Computed values

At the PBEsol level, Ag2 Ir1 Mo2 Pt3 (space group Pmm2, no. 25) shows a Θ_D (elastic) of 304.1 K.